r²SCAN run on Ba2SrIrO6 (space group Fm-3m) finished: shortest Ir–O bond length = 1.92 Å, shortest Sr–O bond length = 2.36 Å, shortest Ba–O bond length = 3.04 Å